compound & symmetry & functional & first-neighbor distance r(U–Cl) [Å] & first-neighbor distance r(Ga–Cl) [Å] & first-neighbor distance r(Ba–Cl) [Å] \\
\hline
orthorhombic BaGa2UCl8 & Pmmm & r²SCAN+rVV10 & 2.70 & 2.88 & 3.08 \\